polar orthorhombic (Pca21) Hf0.5Zr0.5O2 with Sc on 6.25% of the cation sites and compensating vacancies on 1.56% of the O sites, (111) film at -1% biaxial strain, one quasi-random Hf15Zr15Sc2O63 cell by r2SCAN+rVV10 (remark: not checked against measurements) -> εr^S (static, mean) 22.0, through-thickness static dielectric constant at fixed strain 22.3, one third of the trace of the optical dielectric tensor 4.86, low-frequency dielectric constant along [100], the long axis, at constant strain 19.2, ε22^S (static) 23.0, κ along the polar axis c (static, fixed strain) 23.7
CaZrO₃ crystallized in a perovskite lattice, single-domain (110) film, -2% biaxial epitaxial strain, Pnma, apc ≤ bpc, at 0 K and constant strain by LDA (remark: not checked against measurements) -> average static permittivity ⟨εs⟩ 30.2, static k value in the film thickness direction 28.0, total (electronic + ionic) dielectric constant along a 27.4, static κ along the b axis 27.4, static dielectric constant along c 35.6
monoclinic (P21/c) HfO2 with Sc on 6.25% of the cation sites and compensating vacancies on 1.56% of the O sites, clamped to the polar phase's (111) plane at -2% biaxial strain, in its own lowest orientation, one quasi-random Hf30Sc2O63 cell by LDA (remark: not checked against measurements; the monoclinic phase is strongly distorted) -> εr^S (static, mean) 20.6, static out-of-plane κ at fixed strain, long axis ≈55° and twofold axis ≈55° from the film normal, normal within its acute angle 20.6, one third of the trace of the optical dielectric tensor 4.95, ε_min^S (static, smallest principal value) 15.6, intermediate principal static dielectric constant at constant strain 19.8, largest eigenvalue of the static dielectric tensor at fixed strain 26.2
anatase TiO2 with 2 Ge for Ti in 8 formula units, one quasi-random cell, stress-free, space group C2/m, the ideal anatase cell's axes a ≤ b, single domain at 0 K and fixed strain by PBEsol (remark: the same calculation in r2SCAN+rVV10 missed its lab check) -> average static permittivity ⟨εs⟩ 32.1, total (electronic + ionic) dielectric constant along a 35.3, static κ along the b axis 37.8, static dielectric constant along c 23.1
tetragonal (P42/nmc) phase of Hf₀.₅Zr₀.₅O₂ doped with Dy on 6.25% of cation sites, with 1.56% of the O sites vacant for charge compensation, fully relaxed, single Hf₁₅Zr₁₅Dy₂O₆₃ SQS by LDA (remark: the same calculation in r2SCAN+rVV10 missed its lab check) -> εr^S (static, mean) 38.5, ε_min^S (static, smallest principal value) 23.2, intermediate principal static dielectric constant at constant strain 42.5, largest eigenvalue of the static dielectric tensor at fixed strain 49.8
orthorhombic Pca21 ZrO₂ in which Y takes 12.5% of the metal sites by filling one adjacent metal plane after another normal to the a axis and 3.12% of the O atoms are removed to balance the charge, supercell of Zr₂₈Y₄O₆₂, σij = 0 for all components by PBEsol (remark: the polar phase is strongly distorted) -> εr^S (static, mean) 30.1, one third of the trace of the optical dielectric tensor 5.32, low-frequency dielectric constant along [100], the long axis, at constant strain 23.6, ε22^S (static) 33.3, κ along the polar axis c (static, fixed strain) 33.4
m-ZrO₂ (P21/c) with Ge on 6.25% of cation sites, dopants filling adjacent cation planes in turn normal to the polar-phase b axis, supercell of Zr₃₀Ge₂O₆₄, σij = 0 for all components by r2SCAN -> εr^S (static, mean) 19.5, ε_min^S (static, smallest principal value) 16.4, intermediate principal static dielectric constant at constant strain 20.0, largest eigenvalue of the static dielectric tensor at fixed strain 22.0
tetragonal (P42/nmc) Hf0.5Zr0.5O2 with Nb on 12.5% of the cation sites and compensating vacancies on 3.12% of the cation sites, stress-free, one quasi-random Zr14Hf13Nb4O64 cell by r2SCAN (remark: the same calculation in r2SCAN+rVV10 missed its lab check; the tetragonal cell is distorted, and is tetragonal only on average; linear only in small fields) -> εr^S (static, mean) 60.2, ε_min^S (static, smallest principal value) 20.5, intermediate principal static dielectric constant at constant strain 51.1, largest eigenvalue of the static dielectric tensor at fixed strain 108.9
tetragonal (P42/nmc) ZrO2 with Y on 6.25% of the cation sites and compensating vacancies on 1.56% of the O sites, clamped to the polar phase's (001) plane at -3% biaxial strain, in its own lowest orientation, one quasi-random Zr30Y2O63 cell by PBEsol (remark: the same calculation in r2SCAN+rVV10 missed its lab check) -> εr^S (static, mean) 35.9, out-of-plane static k value at fixed strain (4-fold axis perpendicular to the film plane) 21.8, ε_min^S (static, smallest principal value) 21.8, intermediate principal static dielectric constant at constant strain 41.4, largest eigenvalue of the static dielectric tensor at fixed strain 44.5
monoclinic (P21/c) Hf0.5Zr0.5O2 with Mn on 6.25% of the cation sites and compensating vacancies on 3.12% of the O sites, stress-free, one quasi-random Hf15Zr15Mn2O62 cell by HSE06 -> εr^S (static, mean) 17.7, ε_min^S (static, smallest principal value) 15.4, intermediate principal static dielectric constant at constant strain 18.5, largest eigenvalue of the static dielectric tensor at fixed strain 19.4
anatase TiO₂ supercell of 16 formula units containing 1 substitutional Mg (Ti site) and 1 interstitial Mg, lowest arrangement found, stress-free, space group Pmm2, the ideal anatase cell's axes a ≤ b, single domain at 0 K and fixed strain by r2SCAN+rVV10 with PBEsol's Born charges and ε∞ (remark: this method missed its lab check; the cell is polar, so this may be a frozen ferroelectric's response) -> average static permittivity ⟨εs⟩ 59.8, total (electronic + ionic) dielectric constant along a 85.7, static κ along the b axis 69.4, static dielectric constant along c 24.2
tetragonal (P42/nmc) phase of Hf₀.₅Zr₀.₅O₂ doped with Al on 6.25% of cation sites, with 1.56% of the O sites vacant for charge compensation, epitaxial constraint: polar phase (001), biaxial strain 0%, orientation of lowest energy for this phase, 1 SQS, Hf₁₅Zr₁₅Al₂O₆₃ by PBEsol (remark: the same calculation in r2SCAN+rVV10 missed its lab check; the tetragonal cell is distorted, and is tetragonal only on average; functionals disagree widely) -> εr^S (static, mean) 27.7, static relative permittivity perpendicular to the film plane, strain held fixed, 4-fold axis lying in the plane 33.1, ε_min^S (static, smallest principal value) 19.1, intermediate principal static dielectric constant at constant strain 29.5, largest eigenvalue of the static dielectric tensor at fixed strain 34.4
Hf₀.₅Zr₀.₅O₂ with the monoclinic P21/c structure, Be acceptors on 3.12% of the cation sublattice, O-site vacancies (1.56%) providing charge compensation, epitaxial constraint: polar phase (001), biaxial strain 0%, orientation of lowest energy for this phase, 1 SQS, Zr₁₆Hf₁₅BeO₆₃ by r2SCAN+rVV10 (remark: not checked against measurements) -> εr^S (static, mean) 18.3, static κ normal to the film at fixed strain, long axis out-of-plane, 2-fold axis in-plane 15.4, one third of the trace of the optical dielectric tensor 4.69, ε_min^S (static, smallest principal value) 15.1, intermediate principal static dielectric constant at constant strain 19.7, largest eigenvalue of the static dielectric tensor at fixed strain 19.9
ZrO₂ with the monoclinic P21/c structure, Mn acceptors on 3.12% of the cation sublattice, O-site vacancies (1.56%) providing charge compensation, fully relaxed, single Zr₃₁MnO₆₃ SQS by LDA -> εr^S (static, mean) 19.3, ε_min^S (static, smallest principal value) 16.1, intermediate principal static dielectric constant at constant strain 20.1, largest eigenvalue of the static dielectric tensor at fixed strain 21.6
HfO₂ with the monoclinic P21/c structure, Ca acceptors on 3.12% of the cation sublattice, O-site vacancies (1.56%) providing charge compensation, epitaxial constraint: polar phase (001), biaxial strain +2%, orientation of lowest energy for this phase, 1 SQS, Hf₃₁CaO₆₃ by PBEsol (remark: not checked against measurements) -> εr^S (static, mean) 18.0, εzz(0) at fixed strain, z along the film normal, long and twofold axes perpendicular to z 20.3, one third of the trace of the optical dielectric tensor 4.87, ε_min^S (static, smallest principal value) 15.2, intermediate principal static dielectric constant at constant strain 18.3, largest eigenvalue of the static dielectric tensor at fixed strain 20.4
HfO₂ with the monoclinic P21/c structure, Ca acceptors on 9.38% of the cation sublattice, O-site vacancies (4.69%) providing charge compensation, fully relaxed, single Hf₂₉Ca₃O₆₁ SQS by HSE06 -> εr^S (static, mean) 16.4, ε_min^S (static, smallest principal value) 14.7, intermediate principal static dielectric constant at constant strain 16.9, largest eigenvalue of the static dielectric tensor at fixed strain 17.6
RP-phase Sr₄Ti₃O₁₀, (001) film clamped to the lattice of SrRuO3, space group Cmce, the ideal Ruddlesden-Popper cell's axes a ≤ b, single domain at 0 K and fixed strain by LDA (remark: the same calculation in r2SCAN+rVV10 missed its lab check; functionals disagree on whether it's polar; its symmetry isn't settled) -> average static permittivity ⟨εs⟩ 242, static k value in the film thickness direction 34.2, total (electronic + ionic) dielectric constant along a 346, static κ along the b axis 346, static dielectric constant along c 34.2
HfO₂ with the monoclinic P21/c structure, La acceptors on 12.5% of the cation sublattice, O-site vacancies (3.12%) providing charge compensation, epitaxial constraint: polar phase (111), biaxial strain +2%, orientation of lowest energy for this phase, 1 SQS, Hf₂₈La₄O₆₂ by PBEsol (remark: not checked against measurements) -> εr^S (static, mean) 20.6, out-of-plane static dielectric constant (constant strain, long axis ~55° and twofold axis ~55° from the film normal, normal inside the obtuse angle) 20.9, one third of the trace of the optical dielectric tensor 5.02, ε_min^S (static, smallest principal value) 18.1, intermediate principal static dielectric constant at constant strain 20.9, largest eigenvalue of the static dielectric tensor at fixed strain 22.8
Ge-doped monoclinic ZrO₂ (P21/c) with 25% of cation sites substituted, fully relaxed, single Zr₂₄Ge₈O₆₄ SQS by PBEsol (remark: the monoclinic phase is strongly distorted) -> εr^S (static, mean) 23.6, ε_min^S (static, smallest principal value) 17.2, intermediate principal static dielectric constant at constant strain 21.7, largest eigenvalue of the static dielectric tensor at fixed strain 32.0
polar orthorhombic (Pca21) Hf0.5Zr0.5O2 with Si on 6.25% of the cation sites, (111) film at -2% biaxial strain, one quasi-random Hf15Zr15Si2O64 cell by PBEsol (remark: not checked against measurements; linear only in small fields) -> εr^S (static, mean) 28.1, through-thickness static dielectric constant at fixed strain 30.5, low-frequency dielectric constant along [100], the long axis, at constant strain 20.1, ε22^S (static) 29.1, κ along the polar axis c (static, fixed strain) 35.2
polar orthorhombic (Pca21) ZrO2 with uncompensated vacancies on 1.56% of the O sites, stress-free, Zr32O63 cell by PBEsol (remark: not checked against measurements) -> εr^S (static, mean) 26.3, one third of the trace of the optical dielectric tensor 5.79, low-frequency dielectric constant along [100], the long axis, at constant strain 22.8, ε22^S (static) 28.7, κ along the polar axis c (static, fixed strain) 27.4
(Y, Al) co-substituted perovskite SrTiO₃ (2 Y on Sr sites and 2 Al on Ti sites per 8 formula units), one special quasirandom structure, stress-free geometry, space group P1, pseudocubic a ≤ b ≤ c, mechanically clamped single domain at 0 K by r2SCAN+rVV10 with PBEsol's Born charges and ε∞ (remark: this method missed its lab check; the cell is polar, so this may be a frozen ferroelectric's response; omits the quantum motion that keeps real SrTiO3 non-polar) -> average static permittivity ⟨εs⟩ 84.6, total (electronic + ionic) dielectric constant along a 100, static κ along the b axis 74.2, static dielectric constant along c 79.0
tetragonal (P42/nmc) phase of ZrO₂ doped with Ba on 3.12% of cation sites, with 1.56% of the O sites vacant for charge compensation, epitaxial constraint: polar phase (111), biaxial strain 0%, orientation of lowest energy for this phase, 1 SQS, Zr₃₁BaO₆₃ by PBEsol (remark: the same calculation in r2SCAN+rVV10 missed its lab check; linear only in small fields) -> εr^S (static, mean) 64.1, clamped out-of-plane static dielectric constant, with the fourfold axis tilted about 55° from the normal 53.1, ε_min^S (static, smallest principal value) 23.3, intermediate principal static dielectric constant at constant strain 68.5, largest eigenvalue of the static dielectric tensor at fixed strain 100.4
N-substituted m-phase ZrO₂ (P21/c) with an anion-site N fraction of 3.12% and a compensating O-vacancy fraction of 1.56%, Zr₃₂O₆₁N₂ cell, energetically most favorable orientation of this phase when held to the polar phase's (111) plane at 0% equibiaxial strain by PBEsol (remark: not checked against measurements; the monoclinic phase is strongly distorted) -> εr^S (static, mean) 26.7, static out-of-plane κ at fixed strain, long axis ≈55° and twofold axis ≈55° from the film normal, normal within its acute angle 25.2, one third of the trace of the optical dielectric tensor 5.41, ε_min^S (static, smallest principal value) 18.8, intermediate principal static dielectric constant at constant strain 26.5, largest eigenvalue of the static dielectric tensor at fixed strain 34.9
tetragonal (P42/nmc) ZrO2 with Ce on 12.5% of the cation sites, with the dopants filling adjacent cation planes in turn, normal to the polar phase's c axis, stress-free, Zr28Ce4O64 cell by r2SCAN (remark: the same calculation in r2SCAN+rVV10 missed its lab check) -> εr^S (static, mean) 54.8, ε_min^S (static, smallest principal value) 20.6, intermediate principal static dielectric constant at constant strain 67.8, largest eigenvalue of the static dielectric tensor at fixed strain 76.1
polar orthorhombic (Pca21) HfO2 with Al on 6.25% of the cation sites and Nb on 6.25% of the cation sites, (001) film at -2% biaxial strain, one quasi-random Hf28Al2Nb2O64 cell by r2SCAN (remark: not checked against measurements) -> εr^S (static, mean) 20.9, through-thickness static dielectric constant at fixed strain 22.4, one third of the trace of the optical dielectric tensor 4.77, low-frequency dielectric constant along [100], the long axis, at constant strain 18.5, ε22^S (static) 21.8, κ along the polar axis c (static, fixed strain) 22.4
monoclinic (P21/c) Hf0.5Zr0.5O2 with Lu on 6.25% of the cation sites and Ta on 6.25% of the cation sites, stress-free, one quasi-random Hf14Zr14Lu2Ta2O64 cell by LDA -> εr^S (static, mean) 18.7, ε_min^S (static, smallest principal value) 15.2, intermediate principal static dielectric constant at constant strain 19.6, largest eigenvalue of the static dielectric tensor at fixed strain 21.5
tetragonal (P42/nmc) phase of Hf₀.₅Zr₀.₅O₂ doped with Gd on 6.25% of cation sites, with 1.56% of the O sites vacant for charge compensation, epitaxial constraint: polar phase (001), biaxial strain 0%, orientation of lowest energy for this phase, 1 SQS, Hf₁₅Zr₁₅Gd₂O₆₃ by r2SCAN+rVV10 (remark: this method missed its lab check; the tetragonal cell is distorted, and is tetragonal only on average) -> εr^S (static, mean) 38.0, static relative permittivity perpendicular to the film plane, strain held fixed, 4-fold axis lying in the plane 44.6, ε_min^S (static, smallest principal value) 20.4, intermediate principal static dielectric constant at constant strain 44.6, largest eigenvalue of the static dielectric tensor at fixed strain 49.1
vacancy-compensated HfO₂:Y (space group Pca21, 12.5 at.% Y on a cation basis, 3.12% of O sites empty, dopants filling neighboring cation planes ⊥ c in turn), supercell of Hf₂₈Y₄O₆₂, σij = 0 for all components by PBEsol (remark: a more distorted form of the stress-free polar phase is lower) -> εr^S (static, mean) 22.5, low-frequency dielectric constant along [100], the long axis, at constant strain 19.9, ε22^S (static) 23.6, κ along the polar axis c (static, fixed strain) 24.0
polar orthorhombic (Pca21) HfO2 with uncompensated vacancies on 4.69% of the O sites, stress-free, Hf32O61 cell by LDA (remark: not checked against measurements) -> εr^S (static, mean) 21.7, one third of the trace of the optical dielectric tensor 5.88, low-frequency dielectric constant along [100], the long axis, at constant strain 19.9, ε22^S (static) 23.9, κ along the polar axis c (static, fixed strain) 21.3
Ba-substituted polar orthorhombic ZrO₂ with Ba on 6.25% of cation sites and 3.12% of the O sites vacant to compensate it, (111) film, equibiaxial strain +2%, one SQS realization, cell contents Zr₃₀Ba₂O₆₂ by PBEsol (remark: not checked against measurements; the polar phase is strongly distorted) -> εr^S (static, mean) 32.7, through-thickness static dielectric constant at fixed strain 32.0, one third of the trace of the optical dielectric tensor 5.39, low-frequency dielectric constant along [100], the long axis, at constant strain 25.0, ε22^S (static) 32.2, κ along the polar axis c (static, fixed strain) 41.0
TiO₂ (rutile phase, 8-f.u. supercell, 1 Ti replaced with Ge), coherent (101) epilayer on SnO₂ substrate, SG P1, ideal rutile crystal axes, single domain, 0 K, const. strain by r2SCAN+rVV10 with PBEsol's Born charges and ε∞ (remark: this method missed its lab check; the cell is polar, so this may be a frozen ferroelectric's response; undoped rutile TiO2 comes out much too soft) -> average static permittivity ⟨εs⟩ 68.2, static k value in the film thickness direction 71.7, total (electronic + ionic) dielectric constant along a 61.5, static κ along the b axis 64.0, static dielectric constant along c 79.1